{"formula": "H2O + Si(OH)3(CH2F) → CH3F + Si(OH)4 (in water)", "case": "undissociated molecules at 1 mol/L in pure water, no explicit solvent", "xc": "LC-ωPBE-D3(BJ)/SMD//B3LYP-D4", "remark": "checked against only a few measurements", "ΔG at 25 °C [kJ mol⁻¹]": -118.7}
{"formula": "the aqueous reaction S(O)2(OH)(OOH) + SiH(GeH3)3 → H2SO4 + SiH(GeH3)2(OGeH3)", "case": "undissociated molecules at 1 mol/L in pure water, no explicit solvent", "xc": "ωB97M-V/SMD//B3LYP-D4", "remark": "checked against only a few measurements", "ΔG at 25 °C [kJ mol⁻¹]": -430.3, "electronic reaction energy [kJ mol⁻¹]": -433.3}
{"formula": "aqueous reaction HF + H16Ge10 (SMILES [GeH2]1[GeH]2[GeH2][GeH]3[GeH2][GeH]1[GeH2][GeH]([GeH2]2)[GeH2]3) → H17FGe10 (SMILES [F][GeH2][GeH]1[GeH2][GeH]2[GeH2][GeH2][GeH2][GeH]([GeH2]1)[GeH2]2)", "case": "undissociated molecules at 1 mol/L in pure water, no explicit solvent", "xc": "PBE0-D3(BJ)/SMD//B3LYP-D4", "remark": "checked against only a few measurements; the continuum hydrates HF too weakly", "ΔG at 25 °C [kJ mol⁻¹]": 28.7}
{"formula": "CH3C(O)OOH + Si(OH)3(SiF3) → CH3COOH + Si(OH)3(OSiF3) (in water)", "case": "undissociated molecules at 1 mol/L in pure water, no explicit solvent", "xc": "PBE0-D3(BJ)/SMD//B3LYP-D4", "remark": "checked against only a few measurements", "ΔG at 25 °C [kJ mol⁻¹]": -558.8}
{"formula": "the aqueous reaction HOCl + [SiH2(OH)(BH3)]⁻ → HCl + [SiH2(OH)(OBH3)]⁻", "case": "undissociated molecules at 1 mol/L in pure water, no explicit solvent", "xc": "ωB97M-V/SMD//B3LYP-D4", "remark": "checked against only a few measurements; continuum solvation is poor at so high a charge", "ΔG at 25 °C [kJ mol⁻¹]": -392.5, "electronic reaction energy [kJ mol⁻¹]": -402.9}
{"formula": "aqueous conversion of H3PO4 + Zr(OH)3(OZrF2(OH)) into ZrF2(OH)(OP(O)(OH)2) + Zr(OH)4", "case": "undissociated molecules at 1 mol/L in pure water, no explicit solvent", "xc": "DLPNO-CCSD(T)/CBS//B3LYP-D4 plus ωB97M-V/SMD solvation", "remark": "checked against only a few measurements", "ΔG at 25 °C [kJ mol⁻¹]": -6.4}